BEEF-vdW run on CuAgIn2Sb2S8 (Imm2) finished: formation energy = -0.35 eV per atom
GGA-PBEsol run on MgCd7Te8 (Fmm2, No. 42), As atom occupying a Te lattice site (AsTe) (site 1 of 4), substitution level 1/24 finished: ΔE_sub = 1.43 eV
r²SCAN run on Zn4SSe3 (P-43m), neutral Zn vacancy, 32-atom cell, from the pure elements finished: ΔE_f = 3.85 eV
GGA-PBEsol run on spinel ZnGa2O4, Co atom occupying a Zn lattice site (CoZn), substitution level 1/4 finished: ΔE_sub = 2.08 eV
HSE run on Ga6AlAs7 (R3, No. 146), neutral missing Ga atom (VGa) (site 1 of 2), 42-atom supercell, elemental reference states (remark: doubtful: it includes the strain energy of another functional's geometry) finished: ΔE_f = 4.44 eV
r²SCAN run on CaPtP (P-3m1, No. 164) finished: cell parameter a = 4.029 angstrom, unit cell dimension c = 8.521 angstrom
vdW-DF2 run on ZrTa2Pt2Se10 (P3m1, No. 156) finished: mean density of states in a window of roughly ±0.4 eV centred on E_F = 0.327 states/eV per atom
AM05 run on CaHfCu4Al2 (P-6m2, No. 187), Ti atom occupying a Hf lattice site (TiHf), substitution level 1/4 (remark: doubtful: it includes the strain energy of another functional's geometry) finished: ΔE_sub = 0.27 eV